Computed values

Task: estimate the SOGGA result for MgZrZnSn (Pmmm).
Answer: electronic density of states near the Fermi level (within about 0.2 eV) 0.351 states/eV per atom and average Fermi velocity 6.423 10⁵ m/s

Q: What does rMS-RPBEl give for Sc2Se (I4/mmm) (on the lattice of Sc2Te)?
A: The electronic density of states near the Fermi level (within about 0.2 eV) is 0.934 states/eV per atom.

Task: estimate the HSE06 result for SrScAu2Ga2 (P-3m1) (on the lattice of SrYAu2Ga2).
Answer: electronic density of states near the Fermi level (within about 0.2 eV) 0.347 states/eV per atom

Q: What does PBEsol give for Mg<sub>2</sub>ZnAl<sub>6</sub> (C2/m)?
A: The electronic density of states near the Fermi level (within about 0.2 eV) is 0.343 states/eV per atom.

Q: What does PBEsol give for CuZn<sub>3</sub>Te<sub>4</sub> (P-43m) (biaxial ε<sub>∥</sub> = -2%, (110) plane)?
A: The electronic density of states near the Fermi level (within about 0.2 eV) is 0.448 states/eV per atom, the strain-induced change in total energy is 5.595 meV per atom and the half-trace of the in-plane stress tensor (compression negative) is -1.719 GPa.

Q: What does PBEsol give for ordered SrMo<sub>0.5</sub>W<sub>0.5</sub>O<sub>3</sub> (P-1)?
A: The electronic density of states near the Fermi level (within about 0.2 eV) is 0.378 states/eV per atom.

Q: What does WC give for LaSc<sub>2</sub>NC<sub>2</sub> (P-3m1)?
A: The electronic density of states near the Fermi level (within about 0.2 eV) is 0.951 states/eV per atom.

Q: What does HSE06 give for Mn<sub>2</sub>FeSn (F-43m)?
A: The electronic density of states near the Fermi level (within about 0.2 eV) is 0.468 states/eV per atom, the spin polarization ratio near the Fermi energy is -65.52 % and the maximum spin magnetic moment on a single atom is 4.289 μ_B.